Relaxed structures from a DFT study of the reaction AlMe2(OiPr) → AlMe(OiPr)* + Me* (dissociative adsorption) on bare monoclinic ZrO2(-111)

They can include metastable forms, forms that only their symmetry keeps from distorting, and reference structures, such as a clean host or a free molecule. Many lattices were held, and may come from another functional. Learned potentials proposed many of the starting structures, and made any amorphous part.

A slab (1 Al, 5 C, 13 H, 73 O and 36 Zr atoms), relaxed in r2SCAN+rVV10 with the first 36 atoms held:
128
Lattice="11.9703 0 0 -4.9808 11.1149 0 0 0 27.5" pbc="T T F"
O 8.003 3.232 6
O 2.352 6.937 6
O -3.298 10.642 6
O 10.682 0.442 6.446
O 5.031 4.147 6.446
O -0.619 7.852 6.446
O 4.436 0.532 6.537
O -1.214 4.237 6.537
O 5.106 7.942 6.537
O 8.232 0.659 6.926
Zr 9.528 2.347 6.899
O 2.582 4.364 6.926
Zr 3.877 6.052 6.899
O -3.069 8.069 6.926
Zr -1.773 9.757 6.899
O 1.8 2.027 7.142
O 8.12 5.732 7.142
O 2.47 9.437 7.142
Zr 3.832 2.599 7.155
Zr -1.819 6.304 7.155
Zr 4.501 10.009 7.155
Zr 6.307 0.128 7.431
Zr 0.589 0.353 7.428
Zr 0.657 3.833 7.431
Zr 6.909 4.058 7.428
Zr 6.976 7.538 7.431
Zr 1.258 7.763 7.428
O 5.876 2.143 7.948
O 0.226 5.848 7.948
O 6.546 9.553 7.948
O -0.562 2.257 8.149
O 5.758 5.962 8.149
O 0.108 9.667 8.149
O 8.593 3.098 8.498
O 2.943 6.803 8.498
O -2.708 10.508 8.498
O 3.769 2.929 9.139
O 4.454 10.358 9.137
O -1.887 6.644 9.151
O 6.688 0.215 9.517
O 1.034 3.919 9.514
O 7.369 7.622 9.52
O 0.244 0.292 9.743
O 6.559 4.002 9.734
O 0.916 7.716 9.743
Zr 5.543 2.065 10.051
Zr -0.129 5.788 10.076
Zr 6.222 9.47 10.051
O -1.399 4.175 10.243
O 4.929 7.878 10.223
O 4.265 0.465 10.277
Zr -0.272 2.286 10.285
Zr 6.045 5.994 10.285
Zr 0.384 9.7 10.341
Zr 8.613 3.597 10.52
Zr 2.966 7.296 10.489
Zr -2.68 11.007 10.525
O 9.735 1.719 10.577
O 4.079 5.426 10.575
O -1.585 9.138 10.568
Zr 8.461 0.132 10.738
Zr 2.791 3.828 10.746
Zr -2.822 7.519 10.801
O 2.494 9.302 11.038
O 1.778 1.89 11.062
O 8.081 5.581 11.084
O 7.293 1.965 11.303
O 1.646 5.687 11.294
O -3.995 9.379 11.319
O 4.575 2.969 11.66
O -1.061 6.702 11.701
O 5.246 10.362 11.671
O -0.287 2.713 12.317
O 6.013 6.436 12.327
O 0.411 9.986 12.376
O 3.17 7.359 12.644
O 8.871 3.613 12.656
O -2.415 11.09 12.699
O 2.441 3.749 12.834
O 8.102 0.016 12.853
O -3.243 7.39 12.901
Zr 2.167 9.226 13.247
Zr 1.416 1.833 13.371
Zr 7.665 2.03 13.388
Zr 7.712 5.497 13.368
Zr 2.019 5.734 13.378
Zr -3.623 9.463 13.376
Zr 4.503 3.295 13.64
O 0.219 0.143 13.718
O 6.534 3.817 13.727
O 0.058 5.214 13.743
Zr 5.193 10.691 13.659
Zr -1.249 6.944 13.809
O 5.749 1.455 13.878
Zr -1.206 3.52 13.904
Zr 5.124 7.234 13.929
O 6.419 8.91 13.88
O 1.059 7.521 14.099
O -1.742 9.022 14.078
Zr -0.64 11.002 14.068
O 9.536 1.627 14.274
O 3.287 1.827 14.332
O 3.887 5.351 14.251
O 3.982 9.14 14.348
O 9.56 5.37 14.397
O 0.327 2.681 14.811
O 6.628 6.343 14.822
O 1.044 9.895 14.899
Al 0.793 8.338 15.73
O -0.711 7.368 15.921
H 8.566 7.013 16.291
C -1.275 10.908 16.26
H -2.35 11.102 16.394
H -2.906 8.67 16.737
H 4.227 0.623 16.758
H -1.042 9.994 16.821
H -1.859 5.077 16.853
C -2.864 7.618 17.026
H 3.019 8.338 16.984
C -1.424 7.159 17.163
C 1.998 8.018 17.223
H 2.039 6.967 17.529
H -0.266 5.383 17.584
C -1.31 5.701 17.563
H -0.919 7.777 17.919
H 8.588 7.508 17.983
H 1.703 8.591 18.11
H -1.741 5.546 18.556

A slab (1 Al, 5 C, 13 H, 73 O and 36 Zr atoms), relaxed in r2SCAN+rVV10 with the first 36 atoms held:
128
Lattice="11.9703 0 0 -4.9808 11.1149 0 0 0 27.5" pbc="T T F"
O 8.003 3.232 6
O 2.352 6.937 6
O -3.298 10.642 6
O 10.682 0.442 6.446
O 5.031 4.147 6.446
O -0.619 7.852 6.446
O 4.436 0.532 6.537
O -1.214 4.237 6.537
O 5.106 7.942 6.537
O 8.232 0.659 6.926
Zr 9.528 2.347 6.899
O 2.582 4.364 6.926
Zr 3.877 6.052 6.899
O -3.069 8.069 6.926
Zr -1.773 9.757 6.899
O 1.8 2.027 7.142
O 8.12 5.732 7.142
O 2.47 9.437 7.142
Zr 3.832 2.599 7.155
Zr -1.819 6.304 7.155
Zr 4.501 10.009 7.155
Zr 6.307 0.128 7.431
Zr 0.589 0.353 7.428
Zr 0.657 3.833 7.431
Zr 6.909 4.058 7.428
Zr 6.976 7.538 7.431
Zr 1.258 7.763 7.428
O 5.876 2.143 7.948
O 0.226 5.848 7.948
O 6.546 9.553 7.948
O -0.562 2.257 8.149
O 5.758 5.962 8.149
O 0.108 9.667 8.149
O 8.593 3.098 8.498
O 2.943 6.803 8.498
O -2.708 10.508 8.498
O 3.77 2.931 9.139
O 4.454 10.358 9.137
O -1.887 6.646 9.15
O 6.688 0.215 9.517
O 1.034 3.919 9.513
O 7.368 7.623 9.521
O 0.244 0.292 9.743
O 6.56 4.003 9.734
O 0.916 7.717 9.743
Zr 5.543 2.066 10.051
Zr -0.128 5.788 10.074
Zr 6.222 9.471 10.051
O -1.399 4.176 10.241
O 4.929 7.878 10.225
O 4.264 0.466 10.274
Zr -0.271 2.286 10.285
Zr 6.046 5.994 10.286
Zr 0.384 9.701 10.34
Zr 8.613 3.598 10.52
Zr 2.966 7.297 10.489
Zr -2.68 11.007 10.525
O 9.734 1.72 10.578
O 4.079 5.427 10.578
O -1.584 9.138 10.571
Zr 8.461 0.133 10.739
Zr 2.791 3.828 10.745
Zr -2.824 7.519 10.799
O 2.494 9.302 11.038
O 1.778 1.891 11.061
O 8.082 5.582 11.084
O 7.294 1.966 11.303
O 1.646 5.687 11.292
O -3.995 9.379 11.32
O 4.575 2.969 11.659
O -1.062 6.7 11.697
O 5.246 10.363 11.67
O -0.288 2.712 12.316
O 6.015 6.435 12.328
O 0.414 9.998 12.375
O 3.165 7.361 12.648
O 8.872 3.616 12.658
O -2.415 11.09 12.699
O 2.44 3.75 12.832
O 8.1 0.018 12.852
O -3.241 7.39 12.902
Zr 2.161 9.229 13.25
Zr 1.415 1.833 13.371
Zr 7.664 2.03 13.389
Zr 7.717 5.497 13.373
Zr 2.017 5.732 13.376
Zr -3.622 9.463 13.379
Zr 4.502 3.297 13.638
O 0.221 0.142 13.718
O 6.534 3.818 13.726
O 0.06 5.207 13.74
Zr 5.193 10.692 13.658
Zr -1.242 6.948 13.797
O 5.751 1.454 13.881
Zr -1.207 3.52 13.906
Zr 5.123 7.233 13.927
O 6.421 8.909 13.88
O 1.027 7.521 14.07
O -1.737 9.025 14.078
Zr -0.641 11.005 14.069
O 9.536 1.626 14.273
O 3.286 1.83 14.327
O 3.885 5.35 14.251
O 3.983 9.144 14.339
O -2.403 5.372 14.408
O 0.325 2.679 14.811
O 6.625 6.34 14.821
O 1.034 9.878 14.909
Al 0.799 8.307 15.726
O -0.713 7.354 15.931
H 8.525 7.377 15.978
C -1.267 10.945 16.265
H 2.638 0.012 16.416
H 4.231 0.681 16.732
H 3.143 8.288 16.705
H -1.005 10.048 16.837
C -2.93 7.697 16.888
H -2.818 8.784 16.892
H -1.723 5.933 16.984
C -1.579 7.02 17.041
C 2.171 7.92 17.055
H 2.274 6.85 17.271
H 8.392 7.412 17.722
H 1.984 8.417 18.013
C -0.917 7.363 18.36
H -0.752 8.442 18.447
H 0.04 6.85 18.471
H -1.567 7.059 19.183

A slab (1 Al, 5 C, 13 H, 73 O and 36 Zr atoms), relaxed in r2SCAN+rVV10 with the first 36 atoms held:
128
Lattice="11.9703 0 0 -4.9808 11.1149 0 0 0 27.5" pbc="T T F"
O 8.003 3.232 6
O 2.352 6.937 6
O -3.298 10.642 6
O 10.682 0.442 6.446
O 5.032 4.147 6.446
O -0.619 7.852 6.446
O 4.436 0.532 6.537
O -1.214 4.237 6.537
O 5.106 7.942 6.537
O 8.232 0.659 6.926
Zr 9.528 2.347 6.899
O 2.582 4.364 6.926
Zr 3.877 6.052 6.899
O -3.069 8.069 6.926
Zr -1.773 9.757 6.899
O 1.8 2.027 7.142
O 8.12 5.732 7.142
O 2.47 9.437 7.142
Zr 3.832 2.599 7.155
Zr -1.819 6.304 7.155
Zr 4.501 10.009 7.155
Zr 6.307 0.128 7.431
Zr 0.589 0.353 7.428
Zr 0.657 3.833 7.431
Zr 6.909 4.058 7.428
Zr 6.976 7.538 7.431
Zr 1.258 7.762 7.428
O 5.876 2.143 7.948
O 0.226 5.848 7.948
O 6.546 9.553 7.948
O -0.562 2.257 8.149
O 5.758 5.962 8.149
O 0.108 9.667 8.149
O 8.593 3.098 8.498
O 2.943 6.803 8.498
O -2.708 10.508 8.498
O 3.778 2.961 9.138
O 4.451 10.371 9.129
O -1.886 6.667 9.156
O 6.695 0.213 9.508
O 1.039 3.929 9.513
O 7.373 7.617 9.522
O 0.232 0.297 9.743
O 6.567 4.017 9.736
O 0.92 7.721 9.741
Zr 5.539 2.067 10.047
Zr -0.134 5.792 10.069
Zr 6.241 9.467 10.059
O 4.258 0.472 10.214
O -1.406 4.179 10.202
O 4.922 7.875 10.186
Zr -0.266 2.294 10.292
Zr 6.046 6.004 10.289
Zr 0.376 9.714 10.304
Zr 8.616 3.616 10.519
Zr 2.973 7.297 10.489
Zr -2.701 11.004 10.519
O 9.749 1.721 10.626
O 4.085 5.432 10.611
O -1.556 9.138 10.582
Zr 8.463 0.138 10.72
Zr 2.787 3.826 10.752
Zr -2.837 7.55 10.831
O 1.786 1.897 11.05
O 8.085 5.6 11.107
O 2.454 9.302 11.07
O 7.296 1.979 11.29
O 1.649 5.689 11.305
O -3.984 9.382 11.308
O 5.17 10.28 11.642
O 4.575 2.952 11.662
O -1.064 6.675 11.708
O -0.22 2.85 12.294
O 6.043 6.517 12.327
O 0.453 10.181 12.36
O 8.894 3.631 12.648
O 3.191 7.388 12.644
O -2.336 11.09 12.62
O 8.107 0.043 12.847
O 2.467 3.746 12.858
O -3.227 7.434 12.952
Zr 2.193 9.252 13.239
O 0.151 0.214 13.303
Zr 1.443 1.817 13.378
Zr 7.673 2.052 13.369
Zr 7.738 5.531 13.377
Zr 2.056 5.743 13.378
Zr -3.564 9.548 13.505
Zr 4.523 3.298 13.638
Zr 5.201 10.736 13.604
O 6.545 3.846 13.702
O 0.118 5.224 13.838
Zr -1.207 6.937 13.783
O 5.774 1.461 13.886
Zr -1.185 3.527 13.888
Zr 5.158 7.286 13.932
O -1.539 8.991 13.945
Zr -0.64 10.958 13.929
O 1.064 7.571 14.044
O 6.439 9.005 13.976
O 3.916 5.377 14.246
O 9.556 1.646 14.251
O 3.346 1.8 14.343
O 3.956 9.176 14.329
O -2.387 5.363 14.4
O 0.317 2.608 14.808
O 6.643 6.375 14.829
O 0.888 9.923 14.975
C -3.009 10.684 15.528
Al 0.811 8.298 15.71
H 1.441 0.469 15.86
O -0.698 7.369 15.955
H -3.531 9.83 16.007
H -2.039 10.692 16.059
H 8.632 7.146 16.269
H 3.155 8.489 16.655
H -1.408 5.659 16.817
C 2.255 7.954 16.977
C -1.36 6.727 17.068
H 2.511 6.889 17.051
C -2.77 7.268 17.195
H -2.743 8.328 17.467
H 8.659 6.727 17.977
H 2.037 8.29 17.996
H 0.42 6.46 18.282
C -0.577 6.897 18.353
H -0.478 7.958 18.609
H -1.11 6.405 19.17
